Relaxed structures from a DFT study of interstitial O near the interface of amorphous Al2O3 on bixbyite In2O3(001)

They can include metastable forms and reference structures, such as a clean host or a free molecule. Learned potentials proposed many of the starting structures, and made any amorphous part.

A periodic cell (Al44In48O139), relaxed in r2SCAN:
231
Lattice="10.1571 0 0 0 10.1571 0 0 0 26.5713" pbc="T T T"
O 6.447 3.992 0.168
O 1.918 4.505 0.205
O 3.867 9.447 0.317
In 2.679 7.743 0.933
In 0.071 4.974 1.009
In 7.577 7.801 1.097
In 0.201 9.833 1.064
In 5.273 0.542 1.222
In 7.85 2.691 1.157
In 2.642 2.776 1.176
In 5.376 5.41 1.321
O 9.294 1.245 2.115
O 4.098 4.021 2.147
O 1.201 6.429 2.121
O 6.289 9.093 2.143
O 4.017 6.783 2.348
O 8.817 4.179 2.433
O 1.719 9.16 2.399
O 3.582 1.287 2.487
O 6.831 6.414 2.495
O 9.07 8.664 2.461
O 6.448 1.675 2.623
O 1.374 3.61 2.675
In 7.809 0.126 3.344
In 2.641 5.233 3.299
In 0.514 7.78 3.628
In 4.766 2.623 3.662
In 9.973 2.683 3.679
In 5.529 7.748 3.687
O 6.389 4.063 3.851
In 2.647 0.137 3.996
In 7.973 5.401 3.97
O 1.336 1.712 4.847
O 9.168 6.9 4.847
O 4.013 8.711 4.768
O 8.752 1.284 4.896
O 3.652 4.138 4.893
O 1.737 6.357 4.879
O 6.795 9.184 4.875
O 6.24 3.314 5.128
O 1.261 9.11 5.217
O 4.052 1.303 5.262
O 9.17 4.076 5.253
O 6.372 6.417 5.272
In 0.171 0.487 6.239
In 2.689 2.711 6.227
In 0.179 5.602 6.245
In 2.685 7.779 6.221
In 5.236 9.988 6.214
In 7.885 2.697 6.336
In 5.209 4.919 6.263
In 7.751 7.787 6.255
O 6.358 1.363 7.216
O 1.264 4.05 7.218
O 4.103 6.45 7.215
O 9.191 9.125 7.203
O 1.736 1.289 7.597
O 6.822 4.137 7.587
O 8.752 6.365 7.574
O 6.409 8.761 7.648
O 3.651 9.213 7.553
O 9.157 1.702 7.704
O 4.028 3.671 7.684
O 1.355 6.826 7.664
In 7.752 0.156 8.44
In 2.689 5.248 8.454
In 0.532 2.705 8.799
In 5.581 2.71 8.792
In 4.867 7.804 8.772
In 9.963 7.789 8.783
In 2.692 0.17 9.119
In 7.781 5.257 9.118
O 4.025 1.742 9.943
O 9.13 3.667 9.884
O 6.423 6.834 9.852
O 1.338 8.765 9.903
O 6.8 1.286 9.97
O 1.73 4.133 10.004
O 3.641 6.39 9.979
O 8.732 9.212 9.962
O 6.376 4.07 10.324
O 4.095 9.159 10.335
O 1.268 1.363 10.381
O 9.203 6.441 10.352
In 5.2 0.54 11.347
In 7.792 2.716 11.298
In 0.145 4.881 11.321
In 5.255 5.612 11.295
In 2.687 7.827 11.318
In 7.733 7.797 11.303
In 0.128 10 11.329
In 2.692 2.683 11.37
O 4.147 4.039 12.184
O 6.287 9.138 12.249
O 1.238 6.434 12.35
O 9.184 1.375 12.392
O 6.805 6.37 12.622
O 6.428 1.821 12.657
O 8.756 4.124 12.655
O 4.032 6.88 12.697
O 9.101 8.771 12.666
O 1.686 9.191 12.68
O 1.36 3.652 12.767
O 3.628 1.305 12.86
In 7.676 0.135 13.449
In 2.737 5.276 13.39
In 0.404 7.736 13.82
In 4.925 2.742 13.876
In 9.992 2.733 13.936
In 5.516 7.752 13.946
In 7.87 5.313 14.167
In 2.564 0.066 14.3
O 3.816 4.254 14.823
O 8.916 6.985 14.889
O 6.978 8.965 14.902
O 4.157 9.038 15.016
O 1.063 1.413 15.092
O 6.715 3.574 15.097
O 8.681 1.128 15.215
O 5.8 1.24 15.218
O 2.128 6.295 15.248
O 6.1 6.149 15.266
O 9.336 4.167 15.353
O 1.107 8.906 15.46
Al 7.251 2.003 15.798
Al 7.999 8.076 15.965
Al 4.777 0.135 16.102
Al 10.135 0.176 16.105
O 3.343 1.166 16.276
Al 6.027 4.743 16.27
Al 3.054 4.934 16.291
O 1.599 3.874 16.425
Al 1.914 2.093 16.736
Al 0.054 4.779 16.736
Al 1.679 7.317 16.672
O 9.136 9.063 16.938
O 4.629 4.092 17.127
O 0.121 6.511 17.213
O 7.463 4.873 17.401
O 7.059 7.601 17.37
O 0.626 1.082 17.54
O 7.303 2.059 17.563
O 2.864 6.132 17.639
O 5.576 9.892 17.593
O 1.465 8.513 18.031
O 9.764 3.94 18.331
Al 8 3.47 18.424
Al 7.583 6.316 18.412
Al 9.869 8.125 18.37
O 2.448 2.776 18.476
Al 4.168 3.199 18.564
Al 5.853 8.296 18.584
Al 6.513 0.811 18.72
O 4.142 8.003 18.991
Al 0.752 0.697 19.275
O 5.012 1.812 19.38
Al 1.093 3.579 19.37
Al 3.387 6.235 19.395
O 6.196 6.587 19.405
Al 2.595 8.715 19.366
O 8.894 6.946 19.456
O 6.816 9.405 19.606
O 9.74 9.525 19.617
O 6.926 3.906 19.727
O 4.282 4.566 19.659
O 2.455 0.269 19.766
O 7.719 1.447 20.042
O 0.295 2.18 20.171
O 1.881 4.849 20.296
O 2.099 7.306 20.288
Al 5.936 5.307 20.604
Al 8.232 9.825 20.662
Al 3.93 1.012 20.769
Al 6.48 2.563 20.918
O 4.285 6.263 21.217
Al 8.556 6.779 21.258
Al 3.672 4.243 21.424
O 3.094 2.474 21.505
Al 9.247 2.259 21.555
Al 1.653 6.164 21.637
O 5.53 1.219 21.731
O 7.3 5.671 21.741
O 5.436 3.939 21.792
O 7.888 8.366 21.799
O 3.737 9.485 21.76
O 9.158 0.529 22.012
O 10.043 6.113 21.995
O 7.746 2.939 22.113
Al 3.99 7.714 22.202
O 0.139 3.385 22.49
O 2.5 4.667 22.73
Al 1.816 2.838 22.803
O 1.482 0.956 22.913
O 2.393 7.348 22.854
Al 6.924 4.226 23.094
Al 2.925 10.143 23.184
Al 6.929 8.301 23.339
Al -0.001 0.065 23.384
Al 9.942 4.948 23.389
Al 5.72 1.19 23.476
O 5.214 7.738 23.495
O 0.105 8.562 23.937
O 6.89 10.027 23.975
O 4.096 0.913 24.105
O 6.155 2.728 24.175
O 8.423 4.673 24.168
O 6.118 5.391 24.172
O 7.938 7.391 24.433
O 0.845 5.867 24.542
Al 1.75 7.696 24.534
O 1.646 3.115 24.582
O 2.481 9.347 24.64
O 9.481 1.051 24.751
Al 4.822 6.339 24.908
Al 2.321 4.842 25.088
Al 7.486 5.814 25.248
O 4.098 4.569 25.287
Al 7.918 0.371 25.362
O 3.131 6.808 25.439
Al 9.447 7.78 25.382
Al 0.441 2.241 25.554
Al 5.253 3.258 25.591
Al 3.218 0.459 25.732
O 6.016 6.71 26.301
O 0.874 8.068 26.314
O 8.615 9.165 26.291
O 4.199 1.984 26.416
O 1.566 1.152 26.51
O 6.94 1.172 26.52
O 9.555 3.197 26.541
O 8.787 6.354 26.522

A periodic cell (Al44In48O139, charge +1, net moment 1 μB), relaxed in r2SCAN:
231
Lattice="10.1571 0 0 0 10.1571 0 0 0 26.5713" pbc="T T T"
O 6.699 4.148 0.041
O 2.096 4.546 0.144
O 3.885 9.359 0.33
In 0.171 4.96 0.991
In 2.62 7.726 0.963
In 7.968 2.72 1.13
In 5.293 5.453 1.121
In 0.196 9.801 1.065
In 2.703 2.765 1.164
In 7.614 7.735 1.175
In 5.221 0.516 1.326
O 9.319 1.228 2.072
O 4.213 4.034 2.105
O 1.202 6.42 2.112
O 6.318 9.099 2.147
O 3.992 6.766 2.298
O 1.708 9.133 2.397
O 6.556 1.764 2.497
O 8.815 4.167 2.456
O 6.753 6.296 2.482
O 9.082 8.642 2.464
O 3.62 1.355 2.571
O 1.387 3.634 2.589
In 7.815 0.114 3.346
In 2.667 5.223 3.292
In 5.026 2.825 3.596
In 9.997 2.688 3.674
In 0.488 7.733 3.659
In 5.533 7.711 3.681
In 2.637 0.111 3.977
In 7.825 5.226 4.036
O 5.103 1.182 4.842
O 1.334 1.709 4.817
O 6.502 3.717 4.79
O 3.69 4.071 4.846
O 9.135 6.777 4.794
O 4.021 8.674 4.755
O 8.74 1.261 4.851
O 1.752 6.319 4.863
O 6.877 9.075 4.852
O 6.338 6.409 5.239
O 1.252 9.086 5.201
O 9.23 4.004 5.253
O 3.807 1.106 5.579
In 0.158 0.483 6.23
In 7.753 2.65 6.221
In 2.616 2.774 6.233
In 5.243 4.873 6.243
In 0.165 5.561 6.229
In 2.692 7.749 6.223
In 7.807 7.723 6.234
In 5.335 9.791 6.287
O 6.355 1.288 7.249
O 1.252 4.05 7.241
O 4.115 6.403 7.201
O 9.216 9.095 7.192
O 1.718 1.27 7.58
O 9.123 1.715 7.634
O 6.805 4.084 7.555
O 8.758 6.316 7.565
O 1.354 6.8 7.641
O 3.677 9.134 7.577
O 4.027 3.646 7.651
O 6.479 8.655 7.687
In 7.787 0.148 8.445
In 2.699 5.231 8.461
In 0.495 2.674 8.789
In 5.576 2.668 8.784
In 4.874 7.749 8.797
In 9.975 7.762 8.781
In 2.698 0.152 9.101
In 7.775 5.218 9.104
O 4.019 1.725 9.937
O 9.122 3.649 9.886
O 6.432 6.793 9.866
O 1.35 8.747 9.893
O 6.811 1.263 9.978
O 1.719 4.111 9.995
O 3.643 6.362 9.991
O 8.749 9.191 9.958
O 6.366 4.044 10.309
O 9.204 6.418 10.337
O 4.101 9.145 10.335
O 1.264 1.347 10.363
In 5.202 0.527 11.342
In 7.792 2.707 11.3
In 0.149 4.873 11.319
In 5.269 5.593 11.312
In 2.692 7.822 11.319
In 7.742 7.778 11.301
In 0.134 9.987 11.323
In 2.681 2.673 11.36
O 4.137 4.035 12.188
O 6.293 9.127 12.24
O 1.24 6.432 12.347
O 9.197 1.372 12.39
O 6.426 1.816 12.648
O 6.813 6.363 12.632
O 8.764 4.123 12.665
O 4.036 6.881 12.702
O 9.105 8.76 12.663
O 1.688 9.19 12.677
O 1.371 3.653 12.778
O 3.62 1.317 12.862
In 7.687 0.139 13.429
In 2.735 5.282 13.397
In 4.927 2.769 13.85
In 0.412 7.735 13.822
In 9.989 2.747 13.942
In 5.507 7.773 13.943
In 7.889 5.327 14.181
In 2.542 0.092 14.29
O 3.895 4.343 14.842
O 8.931 6.996 14.916
O 6.969 8.994 14.886
O 4.143 9.088 15.023
O 1.066 1.448 15.117
O 6.722 3.605 15.069
O 8.677 1.149 15.207
O 5.787 1.298 15.203
O 2.095 6.319 15.245
O 6.122 6.198 15.281
O 9.359 4.181 15.386
O 1.099 8.938 15.453
Al 7.253 2.036 15.784
Al 7.981 8.097 15.943
Al 4.753 0.212 16.081
Al 10.124 0.205 16.111
Al 5.982 4.753 16.226
O 3.332 1.225 16.336
Al 3.082 4.998 16.298
O 1.637 3.932 16.463
Al 1.701 7.38 16.658
Al 1.891 2.138 16.77
Al 0.077 4.813 16.765
O 9.112 9.084 16.926
O 4.622 4.119 17.165
O 0.172 6.541 17.264
O 7.441 4.897 17.367
O 7.027 7.656 17.358
O 5.622 9.996 17.536
O 0.584 1.13 17.557
O 7.318 2.114 17.552
O 3.023 6.274 17.592
O 1.422 8.588 17.996
Al 9.828 8.129 18.336
Al 7.999 3.527 18.414
O 9.772 3.995 18.385
Al 7.437 6.323 18.379
O 2.396 2.824 18.543
Al 5.853 8.446 18.482
Al 4.12 3.237 18.59
Al 6.519 0.884 18.701
O 4.169 8.233 18.97
O 5.927 6.517 19.241
Al 0.707 0.726 19.287
Al 3.772 6.426 19.288
Al 2.556 8.771 19.301
O 4.992 1.851 19.384
O 8.745 6.957 19.431
Al 1.065 3.597 19.478
O 6.812 9.442 19.578
O 9.719 9.522 19.629
O 6.896 3.96 19.711
O 4.172 4.595 19.708
O 2.405 0.296 19.778
O 7.69 1.478 20.027
O 2.167 7.262 20.122
O 0.251 2.189 20.227
Al 5.866 5.299 20.6
Al 8.21 9.88 20.646
O 1.784 4.72 20.651
Al 3.904 1.021 20.756
Al 6.471 2.584 20.895
O 4.351 6.351 21.2
Al 8.459 6.814 21.23
Al 1.503 6.316 21.443
O 3.064 2.432 21.534
Al 3.588 4.23 21.483
Al 9.272 2.304 21.642
O 5.528 1.214 21.711
O 7.176 5.759 21.748
O 5.403 3.937 21.777
O 7.87 8.416 21.784
O 3.698 9.497 21.758
O 9.115 0.564 22.043
O 9.947 6.153 21.956
O 7.752 3.026 22.07
Al 3.948 7.745 22.166
O 0.177 3.386 22.627
O 2.315 7.307 22.738
Al 1.877 2.798 22.916
O 1.453 0.92 22.97
Al 6.817 4.231 23.076
O 2.8 4.465 23.075
Al 2.905 10.13 23.194
Al 6.965 8.34 23.326
Al 10.114 0.05 23.398
Al 5.694 1.173 23.445
Al 9.869 4.976 23.383
O 5.215 7.844 23.459
O 0.054 8.539 23.941
O 6.888 10.04 23.983
O 4.093 0.872 24.131
O 6.156 2.719 24.112
O 8.306 4.71 24.124
O 5.901 5.354 24.244
O 7.861 7.336 24.441
O 0.848 5.809 24.491
Al 1.706 7.597 24.475
O 2.526 9.227 24.613
O 1.743 2.981 24.691
O 9.471 1.033 24.791
Al 4.905 6.694 24.84
Al 2.466 4.769 24.938
O 3.181 6.661 25.248
Al 7.882 0.406 25.376
Al 7.416 5.701 25.357
Al 9.377 7.769 25.385
Al 0.494 2.161 25.58
O 4.292 4.363 25.589
Al 3.23 0.368 25.742
Al 5.547 2.989 25.735
O 6.014 6.843 26.278
O 0.865 8.002 26.279
O 8.552 9.181 26.311
O 6.847 1.397 26.37
O 1.596 1.054 26.536
O 4.253 1.876 26.482
O 9.669 3.218 26.533
O 8.78 6.337 26.531

A periodic cell (Al44In48O139, charge +1, net moment 1 μB), relaxed in r2SCAN:
231
Lattice="10.1571 0 0 0 10.1571 0 0 0 26.5713" pbc="T T T"
O 6.7 4.109 0.045
O 2.12 4.532 0.148
O 3.89 9.33 0.303
In 0.181 4.934 0.992
In 2.621 7.708 0.961
In 5.288 5.381 1.141
In 0.2 9.786 1.05
In 7.952 2.699 1.159
In 2.758 2.759 1.164
In 7.614 7.708 1.156
In 5.25 0.486 1.281
O 9.316 1.212 2.061
O 1.205 6.395 2.11
O 6.319 9.063 2.109
O 4.262 3.958 2.197
O 3.988 6.72 2.28
O 1.704 9.121 2.387
O 3.651 1.291 2.505
O 8.815 4.143 2.463
O 6.753 6.269 2.465
O 9.076 8.631 2.453
O 6.522 1.704 2.577
O 1.406 3.608 2.575
In 7.832 0.101 3.347
In 2.684 5.188 3.306
In 0.476 7.722 3.644
In 5.513 7.683 3.628
In 10.032 2.663 3.655
In 4.952 2.628 3.763
In 2.639 0.132 3.96
In 7.796 5.216 4.016
O 3.96 8.632 4.679
O 8.784 1.275 4.839
O 1.375 1.707 4.823
O 6.477 3.662 4.819
O 1.725 6.311 4.845
O 9.099 6.797 4.788
O 6.77 9.111 4.796
O 3.686 4.089 4.89
O 4.091 1.255 5.186
O 9.262 4.048 5.201
O 6.326 6.4 5.214
O 1.235 9.092 5.18
In 5.133 9.807 6.133
In 0.171 0.492 6.221
In 7.893 2.793 6.225
In 5.23 4.881 6.247
In 0.163 5.575 6.225
In 2.643 7.73 6.195
In 7.75 7.766 6.203
In 2.746 2.666 6.25
O 6.642 1.154 6.784
O 1.273 4.032 7.194
O 4.106 6.437 7.172
O 9.188 9.112 7.169
O 5.367 1.31 7.543
O 8.723 6.346 7.54
O 3.568 9.13 7.522
O 1.746 1.277 7.575
O 9.151 1.738 7.637
O 6.796 4.075 7.591
O 1.317 6.804 7.638
O 6.395 8.738 7.598
O 3.994 3.739 7.706
In 7.771 0.153 8.412
In 2.665 5.266 8.446
In 4.855 7.794 8.741
In 0.518 2.718 8.771
In 9.954 7.794 8.763
In 5.491 2.863 8.951
In 2.707 0.18 9.096
In 7.778 5.27 9.106
O 6.419 6.852 9.839
O 6.829 1.342 9.904
O 9.127 3.693 9.869
O 1.333 8.778 9.88
O 8.729 9.224 9.941
O 3.984 1.777 10.014
O 1.71 4.15 10.004
O 3.633 6.409 9.97
O 9.198 6.461 10.331
O 4.103 9.181 10.299
O 1.248 1.38 10.35
O 6.4 4.137 10.384
In 5.21 0.56 11.316
In 7.829 2.727 11.284
In 0.146 4.913 11.315
In 5.248 5.675 11.317
In 7.731 7.817 11.289
In 2.682 7.858 11.298
In 0.127 10.017 11.306
In 2.645 2.7 11.394
O 4.129 4.083 12.179
O 6.287 9.169 12.228
O 1.24 6.466 12.341
O 9.203 1.401 12.391
O 6.429 1.847 12.611
O 6.809 6.414 12.63
O 9.099 8.795 12.649
O 8.769 4.154 12.661
O 4.025 6.934 12.698
O 1.686 9.226 12.663
O 1.364 3.693 12.797
O 3.618 1.351 12.88
In 7.682 0.171 13.425
In 2.738 5.319 13.4
In 4.935 2.801 13.829
In 0.406 7.77 13.808
In 5.506 7.803 13.946
In 9.987 2.773 13.951
In 7.887 5.355 14.172
In 2.543 0.115 14.287
O 3.915 4.38 14.839
O 8.934 7.02 14.905
O 6.974 9.015 14.879
O 4.143 9.108 15.023
O 1.065 1.466 15.117
O 6.722 3.624 15.056
O 8.677 1.17 15.202
O 5.793 1.316 15.18
O 2.098 6.334 15.244
O 6.129 6.22 15.275
O 9.352 4.202 15.389
O 1.1 8.957 15.445
Al 7.252 2.057 15.778
Al 7.981 8.113 15.938
Al 4.758 0.238 16.072
Al 10.124 0.221 16.108
Al 5.973 4.768 16.212
O 3.338 1.248 16.334
Al 3.084 5.01 16.297
O 1.639 3.945 16.456
Al 1.703 7.391 16.655
Al 1.892 2.151 16.769
Al 0.079 4.826 16.765
O 9.112 9.097 16.922
O 4.623 4.126 17.163
O 0.172 6.554 17.259
O 7.434 4.907 17.36
O 7.026 7.668 17.351
O 7.318 2.127 17.546
O 5.628 10.012 17.523
O 0.586 1.139 17.555
O 3.027 6.285 17.589
O 1.422 8.598 17.992
Al 9.826 8.137 18.331
Al 7.998 3.541 18.407
O 9.773 4.005 18.382
Al 7.429 6.333 18.372
O 2.395 2.832 18.538
Al 5.85 8.461 18.47
Al 4.122 3.241 18.587
Al 6.524 0.892 18.696
O 4.171 8.244 18.96
O 5.917 6.515 19.231
Al 0.708 0.727 19.283
Al 3.786 6.433 19.284
Al 2.556 8.773 19.298
O 4.994 1.855 19.38
O 8.739 6.962 19.425
Al 1.064 3.6 19.477
O 6.812 9.447 19.57
O 9.717 9.524 19.626
O 6.896 3.962 19.706
O 4.172 4.595 19.708
O 2.406 0.298 19.776
O 7.693 1.478 20.022
O 2.168 7.261 20.111
O 0.25 2.19 20.221
Al 5.865 5.297 20.597
Al 8.207 9.88 20.644
O 1.785 4.718 20.653
Al 3.908 1.018 20.752
Al 6.472 2.582 20.89
O 4.356 6.354 21.197
Al 8.457 6.814 21.225
Al 1.5 6.318 21.431
O 3.066 2.426 21.53
Al 3.588 4.224 21.482
Al 9.275 2.3 21.637
O 5.533 1.207 21.705
O 7.176 5.757 21.744
O 5.405 3.932 21.775
O 7.864 8.414 21.782
O 3.701 9.487 21.751
O 9.945 6.151 21.948
O 9.113 0.561 22.041
O 7.755 3.023 22.063
Al 3.952 7.737 22.173
O 0.181 3.382 22.619
O 2.313 7.297 22.729
Al 1.878 2.791 22.916
O 1.45 0.916 22.962
Al 6.822 4.221 23.072
O 2.81 4.451 23.079
Al 2.901 10.124 23.181
Al 6.964 8.328 23.329
Al 10.113 0.044 23.396
Al 5.695 1.157 23.439
Al 9.87 4.969 23.375
O 5.216 7.828 23.469
O 0.051 8.53 23.932
O 6.888 10.028 23.989
O 4.09 0.86 24.116
O 6.168 2.698 24.112
O 8.309 4.699 24.119
O 5.905 5.333 24.242
O 7.859 7.322 24.442
O 0.847 5.8 24.486
Al 1.708 7.586 24.468
O 2.521 9.217 24.596
O 1.735 2.978 24.691
O 9.473 1.025 24.792
Al 2.468 4.763 24.934
Al 4.907 6.669 24.85
O 3.178 6.644 25.236
Al 7.891 0.389 25.38
Al 7.418 5.685 25.357
Al 9.383 7.75 25.376
Al 0.496 2.153 25.59
O 4.293 4.359 25.6
Al 3.227 0.349 25.731
Al 5.54 2.984 25.722
O 6.015 6.794 26.29
O 0.872 7.984 26.268
O 8.563 9.16 26.302
O 6.863 1.361 26.403
O 1.603 1.04 26.53
O 4.267 1.858 26.453
O 9.663 3.2 26.546
O 8.787 6.316 26.524

A periodic cell (Al44In48O139, charge +1, net moment 1 μB), relaxed in r2SCAN:
231
Lattice="10.1571 0 0 0 10.1571 0 0 0 26.5713" pbc="T T T"
O 6.7 4.149 0.043
O 2.097 4.546 0.144
O 3.886 9.361 0.332
In 0.173 4.962 0.992
In 2.622 7.729 0.965
In 7.97 2.723 1.131
In 5.295 5.456 1.123
In 0.197 9.803 1.066
In 2.705 2.766 1.165
In 7.615 7.737 1.176
In 5.223 0.518 1.327
O 9.32 1.23 2.074
O 4.215 4.037 2.106
O 1.204 6.422 2.113
O 6.32 9.101 2.148
O 3.994 6.768 2.3
O 1.71 9.136 2.399
O 6.558 1.766 2.498
O 8.817 4.17 2.458
O 6.755 6.299 2.484
O 9.084 8.644 2.465
O 3.622 1.358 2.572
O 1.389 3.636 2.591
In 7.817 0.116 3.348
In 2.669 5.226 3.293
In 5.028 2.828 3.597
In 9.999 2.69 3.675
In 0.489 7.735 3.661
In 5.534 7.713 3.682
In 2.639 0.113 3.979
In 7.827 5.228 4.038
O 5.105 1.185 4.844
O 1.336 1.712 4.818
O 6.504 3.72 4.792
O 3.692 4.074 4.848
O 9.137 6.779 4.796
O 4.023 8.677 4.757
O 8.742 1.264 4.852
O 1.754 6.321 4.865
O 6.878 9.078 4.853
O 6.34 6.412 5.241
O 1.254 9.089 5.202
O 9.232 4.007 5.255
O 3.809 1.109 5.581
In 0.159 0.485 6.231
In 7.755 2.653 6.223
In 2.617 2.777 6.234
In 5.245 4.876 6.245
In 0.167 5.564 6.231
In 7.809 7.726 6.236
In 2.693 7.752 6.224
In 5.336 9.794 6.289
O 1.254 4.053 7.242
O 4.117 6.405 7.203
O 9.217 9.098 7.194
O 6.357 1.291 7.25
O 1.719 1.272 7.582
O 9.124 1.718 7.635
O 6.806 4.087 7.557
O 8.76 6.319 7.566
O 1.356 6.802 7.642
O 3.679 9.137 7.579
O 4.029 3.648 7.653
O 6.481 8.658 7.689
In 7.789 0.151 8.447
In 2.701 5.234 8.463
In 0.497 2.677 8.791
In 5.578 2.671 8.785
In 4.876 7.752 8.799
In 9.977 7.765 8.783
In 2.7 0.155 9.102
In 7.776 5.221 9.106
O 4.021 1.728 9.939
O 9.124 3.652 9.887
O 6.434 6.796 9.867
O 1.352 8.75 9.895
O 6.813 1.266 9.979
O 1.721 4.114 9.997
O 3.645 6.365 9.993
O 8.751 9.194 9.959
O 6.368 4.047 10.31
O 9.206 6.421 10.338
O 4.103 9.147 10.336
O 1.265 1.35 10.364
In 5.204 0.53 11.343
In 7.794 2.71 11.301
In 0.151 4.876 11.32
In 5.271 5.596 11.313
In 2.693 7.825 11.32
In 7.744 7.78 11.302
In 0.136 9.99 11.324
In 2.682 2.675 11.361
O 4.138 4.038 12.19
O 6.295 9.13 12.242
O 1.242 6.434 12.348
O 9.198 1.375 12.391
O 6.428 1.819 12.649
O 6.815 6.365 12.633
O 8.766 4.125 12.666
O 4.038 6.884 12.703
O 9.107 8.762 12.665
O 1.69 9.193 12.679
O 1.374 3.656 12.779
O 3.622 1.32 12.863
In 7.689 0.142 13.43
In 2.737 5.285 13.399
In 0.414 7.737 13.824
In 9.991 2.75 13.943
In 4.929 2.771 13.851
In 5.509 7.776 13.944
In 7.891 5.33 14.182
In 2.543 0.095 14.291
O 3.899 4.347 14.844
O 8.933 6.999 14.918
O 6.971 8.997 14.887
O 4.146 9.091 15.024
O 1.067 1.45 15.118
O 6.724 3.608 15.07
O 8.679 1.151 15.209
O 5.789 1.302 15.204
O 2.096 6.322 15.246
O 6.125 6.201 15.282
O 9.361 4.183 15.388
O 1.101 8.941 15.455
Al 7.255 2.039 15.785
Al 7.982 8.1 15.944
Al 4.755 0.216 16.082
Al 10.126 0.208 16.113
Al 5.983 4.755 16.226
O 3.334 1.228 16.336
Al 3.084 5.001 16.3
O 1.64 3.935 16.464
Al 1.703 7.382 16.659
Al 1.893 2.141 16.771
Al 0.08 4.816 16.767
O 9.114 9.086 16.927
O 4.624 4.121 17.167
O 0.174 6.543 17.265
O 7.442 4.899 17.368
O 7.028 7.659 17.359
O 5.624 10.001 17.536
O 0.586 1.132 17.558
O 7.32 2.117 17.553
O 3.026 6.278 17.593
O 1.424 8.59 17.997
Al 9.829 8.131 18.338
Al 8.001 3.53 18.415
O 9.774 3.997 18.386
Al 7.436 6.325 18.379
O 2.397 2.826 18.544
Al 5.854 8.45 18.482
Al 4.122 3.239 18.592
Al 6.521 0.887 18.703
O 4.172 8.238 18.97
O 5.926 6.517 19.241
Al 0.709 0.728 19.288
Al 3.778 6.429 19.289
Al 2.558 8.773 19.302
O 4.994 1.854 19.385
O 8.745 6.96 19.432
Al 1.067 3.599 19.479
O 6.814 9.445 19.579
O 9.72 9.524 19.63
O 6.898 3.962 19.712
O 4.173 4.596 19.71
O 2.407 0.298 19.78
O 7.692 1.48 20.029
O 2.17 7.264 20.123
O 0.252 2.191 20.228
Al 5.867 5.301 20.602
Al 8.212 9.883 20.648
O 1.785 4.722 20.653
Al 3.905 1.023 20.758
Al 6.472 2.586 20.897
O 4.354 6.354 21.202
Al 8.46 6.817 21.231
Al 1.504 6.318 21.443
O 3.066 2.433 21.535
Al 3.589 4.232 21.484
Al 9.273 2.306 21.642
O 5.53 1.216 21.712
O 7.178 5.761 21.749
O 5.404 3.939 21.778
O 7.87 8.418 21.785
O 3.7 9.499 21.76
O 9.117 0.567 22.044
O 9.948 6.156 21.956
O 7.754 3.028 22.072
Al 3.95 7.747 22.167
O 0.179 3.388 22.627
O 2.316 7.309 22.738
Al 1.878 2.8 22.917
O 1.455 0.922 22.97
Al 6.819 4.232 23.078
O 2.802 4.466 23.077
Al 2.907 10.132 23.195
Al 6.966 8.342 23.327
Al 10.115 0.053 23.399
Al 5.695 1.175 23.446
Al 9.87 4.978 23.383
O 5.216 7.846 23.461
O 0.056 8.542 23.942
O 6.889 10.042 23.984
O 4.094 0.874 24.132
O 6.157 2.721 24.113
O 8.308 4.713 24.125
O 5.903 5.356 24.245
O 7.863 7.339 24.442
O 0.849 5.811 24.491
Al 1.707 7.599 24.476
O 2.527 9.229 24.614
O 1.744 2.983 24.692
O 9.472 1.035 24.792
Al 4.907 6.694 24.841
Al 2.468 4.771 24.938
O 3.182 6.663 25.248
Al 7.883 0.408 25.378
Al 7.418 5.704 25.358
Al 9.378 7.772 25.386
Al 0.495 2.163 25.582
O 4.292 4.366 25.592
Al 3.231 0.37 25.743
Al 5.548 2.991 25.737
O 6.016 6.845 26.279
O 0.867 8.004 26.281
O 8.553 9.183 26.312
O 6.848 1.399 26.372
O 1.597 1.056 26.538
O 4.254 1.879 26.483
O 9.671 3.22 26.535
O 8.782 6.34 26.532
